Calculated properties

With HSE06, we obtain for K₂MgSe₂O₆ (space group #166) a magnetic moment of 0.00 μB per atom.
With r2SCAN, we obtain for Ag₃LiTe₂ (space group #7) a density of 7.17 g/cm³ and a cohesive energy of 2.78 eV/atom.
Calculations on LuTeO₃F (space group #11) (window: 120 400) with r2SCAN yield a strongest Raman line between 120 and 400 cm⁻¹ of 140 cm⁻¹, a scattering efficiency of the strongest Raman line between 120 and 400 cm⁻¹ of 39.5 10⁻⁹ per cm and steradian, a scattering efficiency of all the Raman lines between 120 and 400 cm⁻¹, longitudinal ones aside of 138.1 10⁻⁹ per cm and steradian, a share of the strongest Raman line between 120 and 400 cm⁻¹ in the area of all above 50 cm⁻¹, longitudinal ones aside of 6 % and a highest vibration at Γ, without the longitudinal shift of 825 cm⁻¹.
Calculations on CeBa₂Cs₂O₅ (space group #5) with r2SCAN yield a volume of 22.4 Å³ per atom.
Calculations on Ca2Tl5N (space group P-3m1) with r²SCAN+rVV10 yield a spin polarisation of the current, negative for the minority spin of 0.0 %, a root-mean-square Fermi velocity of 7.09 10⁵ m/s, a lowest plasma frequency of any direction of 0.22 eV, a resistivity times mean free path of 23.9 10⁻¹⁶ Ω m², a resistivity times mean free path, along the best axis of 16.0 10⁻¹⁶ Ω m² and a highest plasma frequency of any direction of 5.02 eV.
With derived from G0W0@r²SCAN, we obtain for NbNaTe₂ (space group #160) a calculated band gap by G0W0 of 0.79 eV.
Calculations on LiCa4Rh3H12 (space group Im-3m) with phonons alone in r²SCAN, at 300 K yield a mean free path of electrons at 300 K in r2SCAN of 31.5 nm.
With r2SCAN, we obtain for Ga₄GeAs₃ (space group #215) a magnetic moment of 0.00 μB per atom.
With r2SCAN, we obtain for GaHgAgSe₃ (space group #20) a volume of 26.0 Å³ per atom.
Calculations on Na5SnTe (space group P63/mmc) with r2SCAN yield a ratio of the middle to the lowest plasma frequency of 9.8.
Calculations on Ni₃Sc₄ (space group #139) with r2SCAN yield a volume of 17.1 Å³ per atom.
With r²SCAN with spin-orbit coupling, we obtain for rhombohedral CsGeBr3 (space group R3m) a Rashba coefficient of the conduction edge in r2SCAN of 0.09 eV Å, a Rashba coefficient of the valence edge in r2SCAN of 0.40 eV Å and a valley splitting of the valence edge in r2SCAN of 0.000 meV.